Simulation summary

## hexagonal La<sub>2</sub>O<sub>3</sub> (P-3m1), Cr<sub>La</sub> defect, total spin moment of 3 μB in the 0 charge state and 4 μB in the -1 charge state
HSE06 results
remark: the host also self-traps holes; such energies were too low in their lab check
vertical emission energy for radiative hole capture at charge state -1: 1.22 eV
vertical photoionization energy for hole emission from charge state 0: 4.85 eV

## cassiterite (SnO<sub>2</sub>), Mg<sub>Sn</sub> defect, total spin moment of 2 μB in the 0 charge state and 1 μB in the -1 charge state
HSE06 results
remark: such energies were too low in their lab check
photon energy of vertical emission on electron capture at charge 0, if radiative: 0.65 eV
vertical absorption energy for exciting an electron from the defect at charge -1 to the conduction band: 2.83 eV
vertical photoionization energy for hole emission from charge state 0: 2.21 eV

## α-Al<sub>2</sub>O<sub>3</sub>, N<sub>O</sub>–V<sub>O</sub> pair, μ<sub>tot</sub>(q = +2) = 1 μB, μ<sub>tot</sub>(q = +1) = 0 μB, q = +2 in a metastable atomic configuration
r2SCAN results
remark: such energies were too low in their lab check
photon energy of vertical emission on electron capture at charge +2, if radiative: 4.70 eV
vertical photoionization energy for hole emission from charge state +2: 2.45 eV

## monoclinic ZrO<sub>2</sub> (P2<sub>1</sub>/c), C<sub>O</sub> defect, at the O site with 3 Zr neighbors (average distance 2.09 Å), spin moment 1 μB in the +5 charge state and 0 μB in the +4 charge state, with the +5 charge state in a metastable structure
HISS results
remark: it has rearranged away from the named sites; one charge is never the lowest (negative U); such values missed their lab check
photon energy of vertical emission on electron capture at charge +5, if radiative: 2.31 eV

## baddeleyite-type HfO<sub>2</sub>, C<sub>O</sub>–La<sub>Hf</sub> pair, 4-fold Hf-coordinated O site, mean distance 2.20 Å, total magnetic moment 1 μB for q = 0 and 0 μB for q = -1
r2SCAN results
remark: such energies were too low in their lab check
photon energy of vertical emission on electron capture at charge 0, if radiative: 1.03 eV
vertical absorption energy for exciting an electron from the defect at charge -1 to the conduction band: 3.17 eV

## wurtzite GaN, In<sub>Ga</sub>–V<sub>Ga</sub> pair, total spin moment of 1 μB in the -2 charge state and 0 μB in the -3 charge state
r2SCAN results
remark: such energies were too low in their lab check
photon energy of vertical emission on electron capture at charge -2, if radiative: 0.12 eV
vertical absorption energy for exciting an electron from the defect at charge -3 to the conduction band: 0.90 eV
vertical emission energy for radiative hole capture at charge state -3: 1.47 eV
vertical photoionization energy for hole emission from charge state -2: 2.25 eV

## beta-Ga2O3 (C2/m), Sr on Ga's site, on the Ga site with 6 O neighbours at a mean 2.00 Å, net spin 2 μB at charge +1 and 1 μB at charge 0, in a metastable form at charge 0
r2SCAN results
remark: the same atoms are lower as another defect; one charge would lose its carrier to a band; such energies were too low in their lab check
photon energy of vertical emission on electron capture at charge +1, if radiative: 2.29 eV

## BN (F-43m), Zn on B's site, net spin 1 μB at charge 0 and 0 μB at charge -1
HSE06 results
remark: such energies were too low in their lab check
photon energy of vertical emission on electron capture at charge 0, if radiative: 4.53 eV
vertical absorption energy for exciting an electron from the defect at charge -1 to the conduction band: 5.27 eV
vertical emission energy for radiative hole capture at charge state -1: 0.52 eV
vertical photoionization energy for hole emission from charge state 0: 1.26 eV

## w-AlN, P<sub>Al</sub> defect, μ<sub>tot</sub>(q = +1) = 1 μB, μ<sub>tot</sub>(q = 0) = 0 μB, q = 0 in a metastable atomic configuration
HISS results
remark: one charge is never the lowest (negative U); such values missed their lab check
photon energy of vertical emission on electron capture at charge +1, if radiative: 0.12 eV
vertical absorption energy for exciting an electron from the defect at charge 0 to the conduction band: 4.80 eV
vertical emission energy for radiative hole capture at charge state 0: 1.82 eV
vertical photoionization energy for hole emission from charge state +1: 6.50 eV

## tetragonal SrTiO<sub>3</sub>, Hg<sub>Ti</sub> defect, total spin moment of 0 μB in the +2 charge state and 1 μB in the +1 charge state
r2SCAN results
remark: one charge is never the lowest (negative U); depends on the cell's size; may include a distortion of the host itself; such energies were too low in their lab check
photon energy of vertical emission on electron capture at charge +2, if radiative: 0.62 eV
vertical photoionization energy for hole emission from charge state +2: 1.68 eV

## HfZrO4 (Pc), Ta on Hf's site next to interstitial H, net spin 0 μB at charge -2 and 1 μB at charge -3
DD-r2SCAN results
remark: the host also self-traps holes; such values missed their lab check
vertical emission energy for radiative hole capture at charge state -3: 4.68 eV
vertical photoionization energy for hole emission from charge state -2: 6.27 eV

## 4H-SiC, V<sub>Si</sub>–O<sub>i</sub> pair, hexagonal Si site, spin moment 1 μB in charge state +1 and 0 μB in charge state 0
DD-r2SCAN results
remark: the same atoms are lower as another defect; the spin is unsure; may be a broken-symmetry spin state; such values missed their lab check
photon energy of vertical emission on electron capture at charge +1, if radiative: 1.63 eV
vertical absorption energy for exciting an electron from the defect at charge 0 to the conduction band: 3.26 eV
vertical emission energy for radiative hole capture at charge state 0: 0.24 eV
vertical photoionization energy for hole emission from charge state +1: 1.87 eV